Simulation summary

HSE06 predicts that a pair made of W replacing In and a vacant In site (W_In–Va_In) in InGaZnO4 in P2/m (Ga and Zn ordered in rows, charge +2, spin 1, on the In site with 6 O at a mean 2.19 Å and the In site with 6 O at a mean 2.19 Å, about C2 symmetry, nucleus: W with 6 O at 1.80 to 2.07 Å, part of the defect, 5.2 Å from the atom with the most spin) (remark: transition-metal guests' couplings missed their lab check; the PAW potential made test molecules' isotropic parts too large; the isotropic part lacks core polarization; in a test radical the isotropic part was over 25% off the all-electron value) has a principal ¹⁸³W hyperfine value (smallest in size) of 0.00 MHz, a principal ¹⁸³W hyperfine value (middle in size) of -0.02 MHz and a principal ¹⁸³W hyperfine value (largest in size) of 0.03 MHz.